## HfZrSnS6 [P312]
r²SCAN results
remark: doubtful: it includes the strain energy of another functional's geometry
formation energy: -1.32 eV/atom

## NiCu6Zn [P4/mmm]
MACE-MPA-0 (machine-learned potential) results
shear modulus (Hill average): 49.03 GPa
Young's modulus (Hill average): 130.6 GPa
elastic constant C11: 218.2 GPa
elastic constant C12: 54.57 GPa
elastic constant C13: 115.2 GPa
elastic constant C33: 160.1 GPa

## InTi2ZrB [No. 123]
GGA-PBEsol results
density of states within about 0.2 eV of the Fermi level: 0.716 states/eV per atom
shear modulus (Hill average): 91.33 GPa
Young's modulus (Hill average): 221.9 GPa
elastic constant C11: 287.1 GPa
elastic constant C12: 59.98 GPa
elastic constant C13: 42.30 GPa

## Pb2SSe [No. 141], pressure: 3 GPa
SevenNet-l3i5 (machine-learned potential) results
lowest optical phonon at the zone centre (negative if imaginary): 33.79 cm⁻¹